Calculated properties

r²SCAN gives an Ru atom inserted into amorphous GeO₂ (for q = -1, averaged over cells with only the lowest-energy site of each counted) (remark: this method missed its lab check; a learned potential made the glass) a distance from Ru to its nearest atom of 1.96 Å.